(001) face of silicon (2×1 structure, rest of the surface covered with H), band of the rock of GeH3 bonded to Si (mixed with the rock of GeH3 bonded to Ge; motion of the slab's own bonds; 2 modes per cell) at the reacting site after the step Ge2H6(g) → GeH3* + GeH3* (at neighbouring atoms of two dimers in one row (bare Si and bare Ge)), 2.4 nm² supercell / rev-vdW-DF2 (remark: the product may have lower forms) / intensity-weighted centroid of the harmonic frequencies: 454 cm-1
α-cristobalite SiO2(101) with 4.9 single silanols per nm², band of the rock of CH3 bonded to N (the 3rd highest in wavenumber of 3 such; 2 modes per cell) at the reacting site after the step O-Hf(C5H5)(NMe2)2* → O-HfH(C5H5)(NMe2)* + MeN=CH2 (earlier: HfCp(NMe2)3 binds at O-H and loses NMe2 as HNMe2), 1.6 nm² cell / rev-vdW-DF2 (remark: such values missed their lab check in r2SCAN+rVV10; the product may have lower forms) / intensity-weighted centroid of the harmonic frequencies: 1046 cm-1